- CeIrAl4Ge2 [P4/mmm, no. 123]: PET-OMat-S (machine-learned potential) lowest optical phonon at the zone centre (negative if imaginary) 24.28 cm⁻¹
- Sc4ZrAg5 [P4/mmm, no. 123]: PET-OMat-S (machine-learned potential) lowest optical phonon at the zone centre (negative if imaginary) 46.83 cm⁻¹
- C22H24S4 [P-1, no. 2]: r²SCAN+D3(BJ) lowest optical phonon at the zone centre (negative if imaginary) -27.81 cm⁻¹
- Y2AuCd [Fm-3m, no. 225]: r²SCAN lowest optical phonon at the zone centre (negative if imaginary) 43.43 cm⁻¹
- Sr2Os4GeP3 [Amm2, no. 38]: MACE-MPA-0 (machine-learned potential) lowest optical phonon at the zone centre (negative if imaginary) 70.61 cm⁻¹
- Ba2IrPdIn4 [Amm2, no. 38]: PET-OMat-S (machine-learned potential) lowest optical phonon at the zone centre (negative if imaginary) 51.55 cm⁻¹
- ordered Hf0.5Zr0.5O2 [Cmmm, no. 65]: GGA-PBEsol lowest optical phonon at the zone centre (negative if imaginary) 109.8 cm⁻¹, mean electronic relative permittivity 4.934, long-wavelength refractive index (mean over directions) 2.221
- TiNb2Cu [P4mm]: PET-OMat-S (machine-learned potential) lowest optical phonon at the zone centre (negative if imaginary) 119.4 cm⁻¹
- C34H42N6NiS4 [P-1, no. 2], at 2 GPa: rVV10 (remark: doubtful: the cell isn't fully relaxed) lowest optical phonon at the zone centre (negative if imaginary) 31.32 cm⁻¹
- PtS [P42/mmc, no. 131], +1.5% biaxial strain in the (001) plane, other dimensions held: WC lowest optical phonon at the zone centre (negative if imaginary) 103.6 cm⁻¹
- ludlockite PbFe4As10O22, -0.5% biaxial strain in the (001) plane: r²SCAN+rVV10 (remark: not the ground state) lowest optical phonon at the zone centre (negative if imaginary) 37.30 cm⁻¹
- Ag2FeCuSb2O8 [P-4, no. 81]: r²SCAN lowest optical phonon at the zone centre (negative if imaginary) 34.31 cm⁻¹